{"formula": "RbLuF₄", "sg": "Cmcm, no. 63", "xc": "DFT-r2SCAN", "atomic volume [Å3/atom]": 20}
{"formula": "C₁₆H₁₆BrNO₃", "sg": "P1̄, no. 2", "xc": "r2SCAN+rVV10", "atomic volume [Å3/atom]": 10}
{"formula": "Y₂In₃Si₂", "sg": "C2/m, no. 12", "xc": "DFT-r2SCAN", "atomic volume [Å3/atom]": 22}
{"formula": "C₁₃H₁₅Cl₂NO₂", "sg": "P1̄, no. 2", "xc": "r2SCAN+rVV10", "atomic volume [Å3/atom]": 10}